Simulation summary

crystal  system  method  remark  result
gas-phase reaction Al(CH3CH(CH3)O)I2 → AlI2 + CH3CH(CH3)O  -  r2SCAN-D4//PBE0-D3(BJ)  not checked against measurements  reaction enthalpy at 298 K 431.9 kJ/mol
gas-phase reaction HfCl3(OtBu) → HfCl3(OH) + Me2C=CH2  -  PBE0-D3(BJ)  not checked against measurements  reaction enthalpy at 298 K 87.5 kJ/mol; reaction entropy at 298 K and 1 bar 186 J/(mol K)
the gas-phase reaction HfCp2Me2 + NH3 → HfCpMe2(NH2) + CpH  -  CCSD(T)//PBE0-D3(BJ)  not checked against measurements  reaction enthalpy at 298 K 90.8 kJ/mol
gas-phase reaction PtO2 → PtO + O  -  r2SCAN-D4//PBE0-D3(BJ)  not checked against measurements  reaction enthalpy at 298 K 482.0 kJ/mol
gas-phase reaction Ge(OiPr)4 + NH3 → Ge(NH2)(OiPr)3 + iPrOH  -  r2SCAN-D4//PBE0-D3(BJ)  not checked against measurements  reaction enthalpy at 298 K 32.5 kJ/mol
gas-phase reaction SiMe3(OEt) → SiHMe3 + MeCHO  -  CCSD(T)//PBE0-D3(BJ)  not checked against measurements  reaction enthalpy at 298 K 168.6 kJ/mol
gas-phase reaction WF6 + H2O → WF5(OH) + HF  -  PBE0-D3(BJ)  not checked against measurements  reaction enthalpy at 298 K 15.3 kJ/mol; reaction entropy at 298 K and 1 bar 22 J/(mol K)
gas-phase reaction Al(CH3)3 + SiH3OH → Al(OSiH3)(CH3)2 + CH4  second reactant: a molecular model of a lone silanol, in its smallest model; surface modeled: silica  r2SCAN-D4//ωB97X-D3(BJ)  not checked against measurements  reaction enthalpy at 298 K -174.9 kJ/mol
gas-phase reaction Al(CH3)2Cp → Al(CH3)Cp + CH3  -  r2SCAN-D4//PBE0-D3(BJ)  not checked against measurements  reaction enthalpy at 298 K 296.9 kJ/mol
gas-phase reaction Si(CH3)3(N(CH3)2) + Si(O)(OSiH3)3 → Si(CH3)3(N(CH2)(CH3)) + Si(OH)(OSiH3)3  second reactant: a molecular model of a non-bridging oxygen, which is an Si-O radical; surface modeled: silica  PW6B95-D3(BJ)//ωB97X-D3(BJ)  not checked against measurements  reaction enthalpy at 298 K -128.7 kJ/mol
gas-phase reaction GeH4 + H2S → GeH3(SH) + H2  -  PBE0-D3(BJ)  not checked against measurements  reaction enthalpy at 298 K -24.7 kJ/mol; reaction entropy at 298 K and 1 bar -6 J/(mol K)
gas-phase conversion of SiCl$_{4}$ to SiCl$_{3}$I via protonolysis by HI with release of HCl  -  CCSD(T)//ωB97X-D3(BJ)  -  reaction enthalpy at 298 K 18.4 kJ/mol
gas-phase abstraction reaction of H atoms with MoOCl$_{4}$ to give MoOCl$_{3}$ and HCl  -  PW6B95-D3(BJ)//ωB97X-D3(BJ)  the same calculation in ωB97M-V missed its lab check on transition metals' reaction enthalpies  reaction enthalpy at 298 K -229.1 kJ/mol
gas-phase reaction AsI3 + NH3 → AsI2(NH2) + HI  -  ωB97M-V//PBE0-D3(BJ)  not checked against measurements  reaction enthalpy at 298 K 56.8 kJ/mol; Gibbs energy of reaction at 298 K and 1 bar 53 kJ/mol; Gibbs energy of reaction at 500 K and 1 bar 49 kJ/mol; Gibbs energy of reaction at 700 K and 1 bar 43 kJ/mol
gas-phase reaction Al(CH3CH(CH2)CH3)2(MeCp) → Al(CH3CH(CH2)CH3)(MeCp)(CH3) + CH3CHCH2  -  ωB97M-V//PBE0-D3(BJ)  not checked against measurements  reaction enthalpy at 298 K 82.3 kJ/mol
gas-phase reaction CoF2 + NH3 → CoF(NH2) + HF  -  ωB97M(2)//PBE0-D3(BJ)  not checked against measurements  reaction enthalpy at 298 K 59.4 kJ/mol
gas-phase reaction GeF4 + NH3 → GeF3(NH2) + HF  -  ωB97M(2)//PBE0-D3(BJ)  not checked against measurements  reaction enthalpy at 298 K 19.9 kJ/mol
gas-phase reaction Al(iPr-amd)Cl2 → Al(CH3)Cl2 + CH3CH(CH3)NCNCH(CH3)CH3  iPr-amd: N,N'-diisopropylacetamidinate  PBE0-D3(BJ)  not checked against measurements  reaction enthalpy at 298 K 289.5 kJ/mol; reaction entropy at 298 K and 1 bar 204 J/(mol K)
gas-phase abstraction reaction of H atoms with SiH$_{3}$N(CH$_{3}$)$_{2}$ to give SiH$_{2}$N(CH$_{3}$)$_{2}$ and H$_{2}$  -  ωB97M-V//ωB97X-D3(BJ)  -  reaction enthalpy at 298 K -56.3 kJ/mol; Gibbs energy of reaction at 100 °C and 1 bar -62.6 kJ/mol; Gibbs energy of reaction at 200 °C and 1 bar -64.5 kJ/mol; Gibbs energy of reaction at 300 °C and 1 bar -66.4 kJ/mol; Gibbs energy of reaction at 400 °C and 1 bar -68.4 kJ/mol
ligand redistribution WCl$_{6}$(g) + SiH(CH$_{3}$)$_{3}$(g) → WHCl$_{5}$(g) + SiCl(CH$_{3}$)$_{3}$(g)  -  PW6B95-D3(BJ)//ωB97X-D3(BJ)  not checked against measurements  reaction enthalpy at 298 K -26.4 kJ/mol
formation of IrCl2 and HCl from IrCl3 and a free H atom via gas-phase abstraction  -  PW6B95-D3(BJ)//ωB97X-D3(BJ)  the same calculation in ωB97M-V missed its lab check on transition metals' reaction enthalpies; strong spin-orbit coupling is left out  reaction enthalpy at 298 K -184.7 kJ/mol
gas-phase reaction SiCl(CH3)3 → C2H6 + SiClCH3  -  ωB97M-V//PBE0-D3(BJ)  not checked against measurements  reaction enthalpy at 298 K 245.0 kJ/mol
gas-phase reaction Al(nPr)Cl2 → AlHCl2 + propene  -  ωB97M-V//PBE0-D3(BJ)  not checked against measurements  reaction enthalpy at 298 K 121.9 kJ/mol; Gibbs energy of reaction at 298 K and 1 bar 76 kJ/mol; Gibbs energy of reaction at 500 K and 1 bar 42 kJ/mol; Gibbs energy of reaction at 700 K and 1 bar 8 kJ/mol
gas-phase reaction SiMe(OMe)3 → SiHMe(OMe)2 + HCHO  -  ωB97M-V//PBE0-D3(BJ)  not checked against measurements  reaction enthalpy at 298 K 206.1 kJ/mol; Gibbs energy of reaction at 298 K and 1 bar 159 kJ/mol; Gibbs energy of reaction at 500 K and 1 bar 126 kJ/mol; Gibbs energy of reaction at 700 K and 1 bar 92 kJ/mol